- tetragonal BaIr$_{4}$Si$_{4}$ in I4/m, #87: BEEF-vdW ΔH$_{f}$ -0.72 eV per atom
- CuAg2Zn3 in P-3m1: DFT (r2SCAN) ΔH$_{f}$ -0.02 eV per atom
- hexagonal V$_{2}$GaC in P6$_{3}$/mmc, #194: DFT (r2SCAN) ΔH$_{f}$ -0.59 eV per atom
- tetragonal Nd$_{8}$Th in I4/mmm, #139: r2SCAN+rVV10 ΔH$_{f}$ 0.03 eV per atom